the gas-phase dissociative electron attachment e⁻ + Se(SiMe3) → Se + SiMe3⁻; CCSD(T)//ωB97X-D3(BJ) (remark: not checked against measurements); thermochemical threshold energy at 0 K: 2.47 eV
Ge(111) with a full layer of Cl, one on each top Ge atom, etch step H(g) → H (on its neighbour Ge), with none of the surface's bonds parted (the first reaction of H• near the Ge-Ge back bond of (*Ge)3GeCl), cell area 1.25 nm²; HSE06-D3(BJ)//r²SCAN+rVV10 with a ωB97M-V cluster correction (remark: not checked against measurements); adsorption energy before reaction (negative if bound): 0.00 eV
a-In–Ga–Zn–O with cation ratio In:Ga:Zn = 4:2:3, nearest metal to an H on metal at an O vacancy holding two H (charge +2); r²SCAN ΔSCF (remark: not checked against measurements; a learned potential made the glass; without the cell's charged background, about 0.2 eV higher per unit of positive charge); core-level In 3d binding-energy shift (relative to its element's mean in the defect-free film, mean over 4 sites where that is In): 0.14 eV; core-level In 3d binding-energy shift (relative to its element's mean in the defect-free film, lowest of 4 sites where that is In): -0.15 eV; core-level In 3d binding-energy shift (relative to its element's mean in the defect-free film, highest of 4 sites where that is In): 0.42 eV
wurtzite-type ZnO with magnesium substituted on 66.7% of the cation sites, (0001) film, -3% biaxial strain, Mg32Zn16O48 SQS cell, homogeneous polarization switching via the h-BN-like structure; r²SCAN (remark: not checked against measurements); switching barrier: 241.0 meV per formula unit; energy of the reversed state relative to the start, with the dopants left in place: -0.2 meV per formula unit
amorphous Al2O3 with one added Ga atom, total cell charge 0, mean over cells of the lowest-energy site; PBEsol on r²SCAN geometries (remark: not checked against measurements; a learned potential made the glass; charge or spin leaves the guest in some cells); solution energy (against bulk Ga): 2.29 eV; solution energy (against a free Ga atom): -0.78 eV
V_O near the orthorhombic Hf0.5Zr0.5O2(100)/amorphous SiO2 interface, 4.5 Å into the orthorhombic Hf0.5Zr0.5O2 from interface 1, at a site bonded to 2 Hf + 1 Zr, Fermi level at the VBM of orthorhombic Hf0.5Zr0.5O2, against O2 molecules; HISS (remark: one site in one model; not checked against measurements); formation energy (charge +2): -2.66 eV; formation energy (charge +1): 2.01 eV; formation energy (charge 0): 6.87 eV
Si30B8O72 model of borosilicate glass with four B for every 15 Si, reaction B-O + H2O → B-OH + H-O of one molecule with one B-O bond, single representative site, bond length 1.36 Å, bond angle 125° at the leaving O, nearest neighbors 3 O for the attacked B and 1 B and 1 Si for the leaving O; r²SCAN+rVV10 (remark: this method missed its lab check on reaction energies; the glass is a bond-switching model); free energy of reaction (each gas at 1 bar, 25 °C): 0.34 eV; free energy of reaction (each gas at 1 bar, 400 °C): 0.91 eV; free energy of reaction (each gas at 1 bar, 900 °C): 1.61 eV
a-SiO2/a-InGaZnO4 stack (model 2), Si atom (bonded to 3 O at 1.63 to 1.64 Å and 1 N at 1.70 Å; bonded to the added N; 5.7 Å into the amorphous SiO2 from the interface) at an O vacancy with added NH (charge 0; 6.3 Å into the amorphous SiO2 from the interface) in a stack; HSE06 ΔSCF (remark: atoms' shifts narrowly missed their lab check; one small model of the interface; the frozen core made Si's shifts 12% too large in test molecules); core-level Si 2p binding-energy shift (relative to the mean line inside the amorphous SiO2 without the defect): -0.15 eV
all-amorphous Al2O3/InGaZnO4 layer stack, interface index 2; HISS (remark: one small model of the interface; the same calculation in HSE06 missed its lab check); valence band offset (VBM of amorphous InGaZnO4 less that of amorphous Al2O3): -0.06 eV; conduction band offset (CBM of amorphous Al2O3 less that of amorphous InGaZnO4): 3.02 eV
substitutional F at the O site in amorphous InGaZnO4, +1 charge state, F as fluoride coordinated to three In atoms at 2.10, 2.20 and 2.33 Å; r²SCAN (remark: a learned potential made the glass); highest harmonic wavenumber of the defect's atoms, with the host held: 460 cm-1; Bader charge of that F: -0.80 e
adlayer of dmbd on Ru/Si-terminated CsCl-type RuSi(110), 1.7 nm² cell, dmbd: 2,3-dimethylbutadiene; rev-vdW-DF2; work function (2.4 per nm²): 3.72 eV; mean Bader charge per adsorbate (2.4 per nm²): -0.40 e
aqueous-phase scission of the Si-O linkage by HF2⁻ in the Si(CH3)2(OH)-OH cluster representing an organosilicate low-κ dielectric, 3 extra explicit H2O, [etchant] = 1 M, associative pathway; r²SCAN-D4/SMD//B3LYP-D4 (remark: this method missed its lab check; the change with temperature is unreliable); log10 of the Eyring rate per bond in s⁻¹ (80 °C, 1 mol/L of etchant): 2.3
amorphous Si36N22C28H54 (SiCN:H, [H] = 39 at.%), reaction Si-H + HCl → Si-Cl + H2 of one molecule with one Si-H bond, at one 1.5 Å bond picked for a low product, with the attacked Si bonded to 1 H, 1 N and 2 C, and the leaving H to 1 Si; r²SCAN+rVV10 (remark: not checked against measurements; the glass is a bond-switching model); energy of the molecule beside the bond before it reacts (relative to the free gas and the empty glass): -0.38 eV
electron-impact fragmentation of ZrF4(NH3) gas into the anion ZrF4⁻ and the cation NH3⁺; ωB97M-V//ωB97X-D3(BJ) (remark: not checked against measurements); thermochemical threshold energy at 0 K: 10.52 eV
Cp adsorbed on Al/Ni-terminated NiAl(110) precovered with 0.6 Ni(Cp) per nm², 1.64 nm² cell; rev-vdW-DF2; shortest bond from adsorbate C to surface Ni: 2.15 Å; shortest bond from adsorbate C to surface Al: 2.13 Å; longest C-C bond length within the adsorbate: 1.48 Å
MgCp2 adsorbed on bare CoSi2(111), ending in a Si-Co-Si trilayer, adsorbed as the whole molecule, 0.91 per square nanometre; r²SCAN+rVV10 (remark: partly dissociated, with a bond stretched by over 18%); deformation energy of the surface: 0.34 eV; deformation energy of the adsorbate: 3.52 eV; interaction energy of the deformed adsorbate and surface: -5.24 eV; nonlocal dispersion term of the adsorption energy: -0.77 eV